With r2SCAN+rVV10, we obtain for a single Ru atom adsorbed at the B step edge (triangular microfacet) of Ag(111) (remark: the adatom is metastable, as it's lower once it enters or rearranges the surface) a distance to the closest Ag atom at the foot of the step of 2.67 angstrom, an atoms-in-molecules (Bader) charge at the step foot of 0.14 e and a size of the Hirshfeld local spin moment at the step foot of 2.64 μB.